First-principles data

compound, space group, method, hole Fröhlich polaron binding energy [meV], Fröhlich binding energy for electrons [meV]
Zn2SnO4, P4122, r²SCAN, 272, 72
zinc-blende BP, -, r²SCAN, 1, 1
NaYP₂S₆, P1̄, r²SCAN, 87, 67
ZrSiO₄, I4₁/amd, r²SCAN, 321, 385
tarbuttite (Zn₂(PO₄)(OH)), -, r²SCAN, 404, 133
BaCu₂O₂, I4₁/amd, r²SCAN, 88, 44
Zn₄SeS₃, P4̄3m, r²SCAN, 39, 20
Li₂TaNbO₆, R3, r²SCAN, 304, 327
CuGa3As2Te2, P-4m2, r²SCAN, 4, 2
calcite-type ScBO3, R-3c, r²SCAN, 377, 269
CdZn₂O₃, Cc, r²SCAN, 97, 28
BaSi(PO₄)₂, C2/m, r²SCAN, 396, 177
InAlSb2, P-4m2, r²SCAN, 3, 2
CaO, -, r²SCAN, 243, 163
Y₆MoO₁₂, R3̄, r²SCAN, 346, 573
SrZnO2, Pnma, r²SCAN, 325, 95
orthorhombic AgInS₂, -, r²SCAN, 33, 13
Ge₄Te₃Se, R3m, r²SCAN, 2, 5
In₂S₃, Cc, r²SCAN, 51, 23
HfZrO₄, P2₁, r²SCAN, 257, 272
Sc₂O₂BrCl, Pmm2, r²SCAN, 225, 226
CdGeN2, Pna21, r²SCAN, 110, 30
MgZn₇O₈, Cm, r²SCAN, 166, 60
PrVO4, I41/amd, r²SCAN, 382, 162